Calculated properties

formula & case & functional & remark & result \\
\hline
the gas-phase ligand exchange SiHCl3 + SiH2I2 → SiCl3I + SiH3I & - & transition-state theory with Eckart tunneling on CCSD(T)//ωB97X-D3(BJ) & not checked against measurements; its basis overbinds saddles with such heavy atoms, so the barrier is probably too low & log10 of the rate constant in cm³ molecule⁻¹ s⁻¹ (100 °C, high-pressure limit) -43.7; log10 of the rate constant in cm³ molecule⁻¹ s⁻¹ (200 °C, high-pressure limit) -37.6; log10 of the rate constant in cm³ molecule⁻¹ s⁻¹ (300 °C, high-pressure limit) -33.6; log10 of the rate constant in cm³ molecule⁻¹ s⁻¹ (400 °C, high-pressure limit) -30.8 \\
hydrogenated amorphous silicon carbonitride (SiCN:H) with 21% H (modelled as Si46N32C26H28) & one HCl molecule, at one cell's lowest site, centred 2.45 Å from the nearest atom of the undisturbed glass, closest contact H to N 1.73 Å, at rest & r2SCAN+rVV10 & the glass is a bond-switching model; bonds of the glass change; for the intact gas, which may also react with the glass; counted from a lower form of the glass & Bader charge of the molecule -0.09 e; bond length in the molecule 1.366 Å; largest displacement of an atom of the glass 0.58 Å; strain energy of the glass 0.13 eV \\
reaction WOCl4(C2H4)(g) + e⁻ → WOCl3(C2H4)(g) + Cl⁻(g) & - & ωB97M-V//ωB97X-D3(BJ) & not checked against measurements & thermochemical threshold energy at 0 K -1.05 eV \\
clean (110) surface of tungsten in comparison with amorphous HfO2 bearing 6.7 OH per square nanometer & initial uptake of tetrakis(tert-butoxo)hafnium after the inhibitor butanal (100 Pa; a layer with a one-molecule gap in each cell wherever it stays), precursor gas at 10 Pa & transition-state theory on optB88-vdW//r2SCAN+rVV10 (no better than guessing on published processes) & r2SCAN+rVV10 missed its lab check on sticking probabilities; first steps on ideal surfaces, not a film's selectivity; one patch of a glass that a learned potential made; this approach missed its lab check on selectivity; uptake on HfO2 is rough; uptake on W(110) may be too high & log10 of the uptake rate on W(110) over that on HfO2 (150 °C) -5.3; log10 of the uptake rate on W(110) over that on HfO2 (250 °C) -6.5; log10 of the uptake rate on W(110) over that on HfO2 (350 °C) -7.2 \\
amorphous InGaZnO4 & O atom (bonded to 1 In, 1 Ga and 2 Zn; 2.69 Å from the defect) at an O vacancy holding one H (charge -1; as H on metal; the missing O was bonded to 1 In and 2 Ga; nearest metals Ga at 1.5 Å, Zn at 1.6 Å, Zn at 2.3 Å, Ga at 2.5 Å and Ga at 3.0 Å) & LAK on r2SCAN geometries & such values missed their lab check; a learned potential made the glass; metals trap two of the electrons, and in HSE06 such forms are almost never as stable as charge +1 & quadrupole coupling C_Q of ¹⁷O -2.33 MHz \\
gas-phase dissociative electron attachment e⁻ + Ir(acac)(CO)2 → Ir(acac)(CO)⁻ + CO & acac: acetylacetonato & B2GP-PLYP-D3(BJ)//ωB97X-D3(BJ) & not checked against measurements & thermochemical threshold energy at 0 K 1.42 eV \\
the reaction Al(CH3)* → Al* + CH3* on Al/Ni-terminated NiAl(110) precovered with 12.8 Al per nm² & 0.94 nm² cell & optB88-vdW//rev-vdW-DF2 & the same calculation in rev-vdW-DF2 missed its lab check on clean surfaces' barriers & activation barrier from the adsorbed reactant 0.67 eV; energy of the transition state less that on the clean surface, both relative to the gas -0.43 eV \\
amorphous oxide with a metal composition of In:Ga:Zn = 4:2:3 & O atom (bonded to 1 In, 2 Ga and 1 Zn; 2.94 Å from the defect) at interstitial H (charge -1; as H on metal; nearest metals In at 1.9 Å, In at 1.9 Å, Zn at 3.5 Å, Zn at 3.5 Å and In at 3.6 Å) & HSE06 on r2SCAN geometries & such values missed their lab check; a learned potential made the glass; usually not the lowest form at this charge; includes a lasting rearrangement of the glass & quadrupole coupling C_Q of ¹⁷O -1.72 MHz \\
the gas-phase ligand exchange Cu(dmap)2 + SiH2Cl2 → Cu(dmap)Cl + SiH2ClOCH(CH2N(CH3)2)(CH3) & dmap: 1-dimethylamino-2-propoxide & transition-state theory with Eckart tunneling on ωB97M-V//ωB97X-D3(BJ) & not checked against measurements; overstated, as the saddle lies below the reactants & log10 of the rate constant in cm³ molecule⁻¹ s⁻¹ (100 °C, high-pressure limit) -10.0; log10 of the rate constant in cm³ molecule⁻¹ s⁻¹ (200 °C, high-pressure limit) -11.1; log10 of the rate constant in cm³ molecule⁻¹ s⁻¹ (300 °C, high-pressure limit) -12.0; log10 of the rate constant in cm³ molecule⁻¹ s⁻¹ (400 °C, high-pressure limit) -12.6 \\
O/TiN(111) (1 ML in bulk-continuation N sites, 1/3 of the O present as OH) & Si atom (in C3H9Si; bonded to 3 C, and to O of the surface) of the adsorbed product of the step O-H* + SiMe3(NMe2) → O-SiMe3* + HNMe2, surface coverage 1.08 nm⁻² & RPBE ΔSCF on r2SCAN+rVV10 geometries & its lab check passed, but had no case like this; an idealized termination; the product may have lower forms; the hole is probably overscreened in this small cell & core-level Si 2p3/2 binding energy (from the Fermi level, calibrated to one measured line) 101.17 eV \\
tellurium-doped ZrO2 in the polar Pca2_1 phase, Te on 12.5% of cation sites & fully relaxed Zr28Te4O64 supercell, one special quasi-random structure & DFT-HSE06 & - & mean static permittivity (at fixed strain) 28.8; static permittivity along the long axis a (at fixed strain) 30.5; static permittivity along b (at fixed strain) 29.3; static permittivity along the polar axis c (at fixed strain) 26.6 \\
reaction AlCpI* → Al(Cp)* + I* on Al-terminated γ-TiAl(110) & - & r2SCAN+rVV10//rev-vdW-DF2 & this method puts whole depositions too far uphill; the slab's lower magnetic state isn't used & reaction energy (each species adsorbed separately) 0.03 eV \\